First-principles data

According to DFT (r2SCAN), Be13Tb in Fm-3c (remark: metallic, and in good metals electrons carry most of the heat) has a Pugh's ratio B/G of 0.86, a longitudinal speed of sound of 9.17 km s⁻¹, a vt of 6.19 km s⁻¹, an average sound speed v_avg of 6.75 km s⁻¹, a T_Debye of 950 K and a minimum phonon thermal conductivity of 2.7 W m-1 K-1.
According to DFT (r2SCAN), Nb3Mo3AlSn in R3 (remark: metallic, and in good metals electrons carry most of the heat) has a Pugh's ratio B/G of 2.11, a longitudinal speed of sound of 6.09 km s⁻¹, a vt of 3.28 km s⁻¹, an average sound speed v_avg of 3.67 km s⁻¹, a T_Debye of 425 K and a minimum phonon thermal conductivity of 1.1 W m-1 K-1.